DFT results

Task: estimate the ωB97X-D3(BJ) result for the reactant complex of the gas-phase protolysis RhClF2 + HF → RhF3 + HCl (triplet).
Answer: distance between the Rh and Cl atoms whose bond is broken in the reaction 2.18 Å, Rh–Cl Mayer BO (bond cleaved in the reaction) 1.10, distance between the H and F atoms whose bond is broken in the reaction 0.94 Å, H–F Mayer BO (bond cleaved in the reaction) 0.90, Rh-F bond distance (bond that forms during the reaction) 2.29 Å and MBO of the Rh–F bond that forms in the reaction 0.20

Q: What does ωB97X-D3(BJ) give for the bimolecular gas-phase abstraction step GeH3 + RhCl(CO)2 → GeH3Cl + Rh(CO)2?
A: The d(Rh-Cl) for the reacting bond of reactant 1 is 2.24 Å, the Rh–Cl Mayer bond order in the first reactant (reacting bond) is 0.84 and the Hirshfeld atomic charge on rhodium in reactant 1 is 0.27 e.